Simulation summary

When the band of the C-C stretch of CH3 bonded to C (mixed with the rock of CH3 bonded to C; bend of CH bonded to two C and Ru; one mode per cell) at the reacting site after the step N-H* + Ru(EtCp)(dmpd) → N-Ru(EtCp)* + Hdmpd (dmpd = 2,4-dimethylpentadienyl) on (0001) surface of β-Si3N4 bearing 6.0 NH2 and 6.0 NH per square nanometer (cell covering 1.5 square nanometres) is calculated with GGA-PBEsol (remark: the product may have lower forms), the mean length of the stretching bonds is 1.520 Å.

We ran r2SCAN+rVV10 on the band of the Y-O stretch of OH bonded to Y (one mode per cell) at the reacting site before the step Y-O-H* + HfCl4 → Y-O-HfCl3* + HCl (earlier: YCp3 binds at O-H and loses Cp as CpH, then H2O replaces the grafted group's Cp with OH, releasing CpH (twice)) on α-cristobalite SiO2(101) with 4.9 single silanols per nm² (1.6 nm² cell) (remark: one OH had gained or lost an atom beforehand, which the equation doesn't show) and found that its mean length of the stretching bonds is 2.032 Å.

We ran r2SCAN+rVV10 on the band of the symmetric Ge-Si stretch of SiH2 bonded to two Ge (one mode per cell) at the reacting site before the step SiH2* → SiH* + H* (bridging neighbouring atoms of two dimers in one row (Ge and Ge)) on otherwise clean Si(001)-2×1, with its top layer of Ge (2.4 nm² cell) and found that its mean length of the stretching bonds is 2.445 Å and its Cartesian force constant between the bond's two atoms (along the bond) is 6.1 eV/Å².

When the band of the C-H stretch of CH3 bonded to N (the 4th highest in wavenumber of 7 such; 5 modes per cell) at the reacting site after the step Ta(NMe2)5 → Ta(NMe2)4* + NMe2* on bare Ru(0001) (1.0 nm² cell) is calculated with GGA-PBEsol (remark: another conformer than in r2SCAN+rVV10; the product may have lower forms), the mean length of the stretching bonds is 1.112 Å.